DFT results

Calculations on the aqueous cleavage of the Si-O bond of Si(OH)-O at a corner of the cube Si8O12, whose other corners bear H (a cluster model of SiO2) by F⁻ (3 further explicit waters, etchant at 1 mol/L, associative path) with PBE0-D3(BJ)/SMD//B3LYP-D4 (remark: this method missed its lab check; B3LYP-D4 and ωB97M-V disagree, so the saddle may be misplaced) yield an overall free-energy barrier ΔG‡ (25 °C, largest climb from the reactants or any earlier minimum) of 119.0 kJ/mol and a log10 of the Eyring rate constant per bond (s⁻¹) at 25 °C and 1 M etchant of -8.1. With ωB97M-V/SMD//B3LYP-D4, we obtain for Ge–Sn bond cleavage in GeH₂(OH)-SnH₃ (a cluster model of GeSn) by OH⁻ in aqueous solution (3 further explicit waters, etchant at 1 mol/L, direct path with no adduct) (remark: this method missed its lab check) an overall free-energy barrier ΔG‡ (25 °C, largest climb from the reactants or any earlier minimum) of 77.1 kJ/mol, a log10 of the Eyring rate constant per bond (s⁻¹) at 25 °C and 1 M etchant of -0.7 and a log_10 of the per-bond second-order Eyring rate constant (M⁻¹ s⁻¹) at 25 °C in the dilute limit of -0.7. With ωB97M-V/C-PCM//B3LYP-D4, we obtain for aqueous-phase Si–O bond scission in the SiO₂ model cluster Si(OH)₃-OSiH₃ by H2O with the assistance of ethylenediamine (EDA) (3 further explicit waters, etchant at 1 mol/L, an alternative to the lowest path found, associative path) (remark: this method missed its lab check) an overall free-energy barrier ΔG‡ (25 °C, largest climb from the reactants or any earlier minimum) of 64.5 kJ/mol. With LC-ωPBE-D3(BJ)/SMD//B3LYP-D4, we obtain for aqueous Si-O scission with F⁻ as the etching species (SiF₃-OSi(OSiH₃)₃ cluster for SiO₂) (3 further explicit waters, etchant at 1 mol/L, associative path) (remark: this method missed its lab check) an overall free-energy barrier ΔG‡ (25 °C, largest climb from the reactants or any earlier minimum) of 41.6 kJ/mol and a log10 of the Eyring rate constant per bond (s⁻¹) at 25 °C and 1 M etchant of 5.5. Calculations on the aqueous cleavage of the Si-O bond of Si(C2H5)(OH)2-OSiH3 (a cluster model of a low-k film or a silane's monolayer) by HF2⁻ (3 further explicit waters, etchant at 1 mol/L, associative path) with ωB97M-V/SMD//B3LYP-D4 (remark: this method missed its lab check; a lower path may exist) yield an overall free-energy barrier ΔG‡ (25 °C, largest climb from the reactants or any earlier minimum) of 61.1 kJ/mol, a log10 of the Eyring rate constant per bond (s⁻¹) at 25 °C and 1 M etchant of 2.1 and a log_10 of the per-bond second-order Eyring rate constant (M⁻¹ s⁻¹) at 25 °C in the dilute limit of 2.1. With DLPNO-CCSD(T)/CBS//B3LYP-D4 plus ωB97M-V/SMD solvation, we obtain for silicon–bromine bond cleavage by HF in aqueous media on a halogen-etched silicon surface modeled as a SiH₂(SiH₃)–Br cluster (3 further explicit waters, etchant at 1 mol/L, an alternative to the lowest path found, direct path with no adduct) (remark: this method missed its lab check) an overall free-energy barrier ΔG‡ (25 °C, largest climb from the reactants or any earlier minimum) of 40.1 kJ/mol. With ωB97M-V/SMD//B3LYP-D4, we obtain for aqueous Al-O scission with NH₃ as the etching species (Al(OH)₂(H₂O)-OAl(OH)₂(H₂O) cluster for Al₂O₃) (3 further explicit waters, etchant at 1 mol/L, a path on which the metal first binds the new group) (remark: this method missed its lab check; the metal has fewer neighbors than in many solids, so may react far more easily than its film; the metal may hold too few waters; ωB97M-V's barriers on metals are below measured ones; forms with a further bridge, which can be much lower, were left out) an overall free-energy barrier ΔG‡ (25 °C, largest climb from the reactants or any earlier minimum) of 49.9 kJ/mol and a log10 of the Eyring rate constant per bond (s⁻¹) at 25 °C and 1 M etchant of 4.1. With PBE0-D3(BJ)/SMD//B3LYP-D4, we obtain for Sn–O bond cleavage in Sn(OH)₃-OSn(OH)₃ (a cluster model of SnO₂) by OH⁻ in aqueous solution (3 further explicit waters, etchant at 1 mol/L, hydrolysis) (remark: this method missed its lab check; the metal has fewer neighbors than in many solids, so may react far more easily than its film; the metal may hold too few waters; ωB97M-V's barriers on metals are below measured ones; forms with a further bridge, which can be much lower, were left out) an overall free-energy barrier ΔG‡ (25 °C, largest climb from the reactants or any earlier minimum) of 38.8 kJ/mol and a log10 of the Eyring rate constant per bond (s⁻¹) at 25 °C and 1 M etchant of 6.0.